Simulation summary

## NiWB2 (space group Pm)
HISS results
volume per atom: 9.1 Å^3/atom